Calculated properties

At the r²SCAN level, the V_{Al}^{0} defect in Zn7Al (P-6m2) (48 atoms/cell) shows a N(E) within ~0.4 eV of EF of 0.206 states/eV per atom.